| formula | symmetry | method | volume per atom [A^3/atom] |
|---|---|---|---|
| BeHg2Te5Zn2 | R3m | PBEsol | 29.3 |
| Ba3MoO6 | C2/m | PET-OMAD-S (machine-learned potential) | 16.6 |